monoclinic Fe2HfSe4 (space group C2/m) was studied in r²SCAN+U+rVV10, where its calculated direct band gap equals 0.77 eV.
Within r²SCAN+rVV10, tetragonal As2HfNi (space group P4/nmm) is found to have a volume of 15.8 Å³ per atom.
tetragonal AlB2FeNi4Sc2 (space group P4/mbm) was studied in r2SCAN, where its incompressibility equals 172 GPa.
Within r2SCAN, tetragonal Ga2Mn2Sc (space group I4/mmm) is found to have a volume of 17.0 Å³ per atom.
orthorhombic AuSeTl (space group Pmma) was studied in r2SCAN, where its D_calc equals 9.30 g/cm3, its E_compound − E_competing phases equals 5 meV/atom and its crystal binding energy relative to isolated atoms equals 2.99 eV per atom.
Within r²SCAN+U, monoclinic Co4Fe6GeO16Zn (space group Cm) is found to have an incompressibility of 179 GPa.
Within r2SCAN, rhombohedral GeTa4 (space group R-3m) is found to have a D_calc of 15.13 g/cm3, an E_compound − E_competing phases of 268 meV/atom, a crystal binding energy relative to isolated atoms of 7.14 eV per atom and a D(EF) of 0.72 per eV per atom.
The (110) face of α-MoSi2 was studied in PBEsol, where its WF equals 4.24 eV. Measurements on MoSi2 (I4/mmm) find a work function of 4.73 eV.
Within the RPA on formation and cohesion (on r²SCAN's orbitals), wurtzite-derived Mg2N3Sb is found to have a formation energy E_f at the RPA level of -0.50 eV per atom and a cohesive energy E_coh from ACFDT-RPA of 3.79 eV per atom.
tetragonal CuY (space group I41/amd) was studied in r2SCAN (remark: the magnetic order is undecided), where its maximum local magnetic moment equals 0.02 Bohr magnetons, its volume magnetization μ0M equals 0.02 T and its Fermi-level spin polarization magnitude equals 4 %.
triclinic AlNi2W (space group P-1) was studied in PET-MAD, harmonic, on a structure that the potential relaxed and DFT didn't, where its minimum optical mode frequency at Γ from a machine-learning force field (MLFF, imaginary modes negative) equals 9 cm-1, its highest Γ-point phonon frequency without LO-TO splitting (machine-learning potential) equals 440 cm-1, its phonon ω_min over cell-doubling q (ML potential, < 0 if imaginary) equals 5 cm-1, its wavenumber of the largest imaginary mode from a machine-learned force field (written as negative, 0 if absent) equals 0 cm-1, its maximum phonon frequency (machine-learning potential) equals 441 cm-1 and its first moment of the normalised phonon DOS from a machine-learned potential equals 206 cm-1.
Within r2SCAN, Li2Fe3Pd3Ga8 (space group Pm-3m) is found to have an enthalpy of formation of -0.27 eV per atom.